CrB-type NbB (Cmcm): calculated and measured properties

### Band gap
| source | value | notes |
|---|---|---|
| WC | 0.00 eV | calculated |
| PBEsol+DMFT | 0.00 eV | calculated |
| HSEsol | 0.00 eV | calculated |
| GGA-PBE | 0.00 eV | calculated |
| rev-vdW-DF2 | 0.00 eV | calculated |
| rSCAN | 0.00 eV | calculated |
| revTPSS | 0.00 eV | calculated |
| HSEsol+SOC | 0.00 eV | calculated |
| r2SCAN meta-GGA | 0.00 eV | calculated |
| GGA-PBEsol | 0.00 eV | calculated |
| vdW-DF-C09 | 0.00 eV | calculated |
| AM05 | 0.00 eV | calculated |
| HSE06 hybrid DFT | 0.00 eV | calculated |
| DFT-LDA | 0.00 eV | calculated |
| experiment | 0 eV | B_f, a metal, no gap |

### Lattice thermal conductivity at 300 K
| source | value | notes |
|---|---|---|
| r2SCAN meta-GGA | 230 W/(m K) | calculated |
| experiment | 15.6 W/(m K) | thermal conductivity, 300 K |